[HSE06 on r²SCAN geometries] amorphous InGaZnO4 of low density (5.53 g/cm³), O atom (bonded to 2 In and 1 Zn; 2.98 Å from the defect) at interstitial H (charge -1; as H on metal; nearest metals In at 1.9 Å, In at 2.3 Å, Ga at 3.2 Å, In at 3.2 Å and In at 3.3 Å) (remark: such values missed their lab check; a learned potential made the glass; usually not the lowest form at this charge): quadrupole coupling C_Q of ¹⁷O = -3.01 MHz